Calculated properties

Within MACE-MPA-0 (machine-learned potential), Co4Pt2Ni (space group C2/m) is found to have an average volume per atom of 12.6 A^3/atom.
Al5InN6 (space group Cm) was studied in DFT-PBEsol, where its average volume per atom equals 11.2 A^3/atom.
Ag3AsCa3Sb2 (space group P-62m) was studied in WC, where its average volume per atom equals 23.2 A^3/atom.
Within optB88-vdW, Ga2NP (space group P-4m2) is found to have an average volume per atom of 16.1 A^3/atom.